First-principles data

| Compound | Functional | Remark | ΔE_mix vs. Fm-3m Pt and Fm-3m Ni [meV per atom] |
|---|---|---|---|
| L12-ordered Pt3Ni | PBEsol | doubtful | -56.54 |